Calculated properties

ZnO, point defect C_{O}, charge +1, spin 3/2, about C3v symmetry, nucleus: Zn with 3 O at 1.93 to 1.94 Å and 1 C at 2.14 Å, 2.14 Å from the atom with the most spin, mean of 3 alike / HSE (remark: this charge is never the stable one; the isotropic part lacks core polarization) / zinc-67 hyperfine interaction along the principal axis of weakest coupling: -4.71 MHz / zinc-67 hyperfine interaction along the principal axis of intermediate coupling strength: -4.90 MHz / zinc-67 hyperfine interaction along the principal axis of strongest coupling: 8.16 MHz